Calculated properties

Task: estimate the TASK result for an O vacancy with added H near the interface of amorphous HfO2 on amorphous SiO2 (2.0 Å into the amorphous HfO2 from interface 1) (remark: one site in one model; shallow levels aren't counted; the passivant doesn't stay bonded at the defect; a nearby site is lower; a lower state of another sort isn't counted; includes a wider rearrangement of the stack).
Answer: q(EF = E_VBM), a-HfO2 3 e and stable charge state at the CBM of amorphous HfO2 -3 e

Task: estimate the r2SCAN result for oxygen vacancy near the a-HfO2/a-Al2O3 interface (5.0 Å into the amorphous Al2O3 from interface 1, at a site bonded to 3 Al) (remark: one site in one model; shallow levels aren't counted; includes a wider rearrangement of the stack; a lower state of another sort isn't counted; a lower structure may be missing).
Answer: q(EF = E_VBM), a-HfO2 2 e and stable charge state at the CBM of amorphous HfO2 0.00 e